CuPb5Br12 in C2/m by r2SCAN+U+rVV10 -> formation energy -0.90 eV/atom
Sn2In2O7 in Fd-3m by r2SCAN + SOC -> valence-band split-off energy 0.023 eV, energy separation of the spin-split valence bands 0.00 meV, spin-splitting parameter α of the valence band 0.00 eV Å, conduction-band spin splitting 0.00 meV, spin-splitting coefficient αCB 0.00 eV Å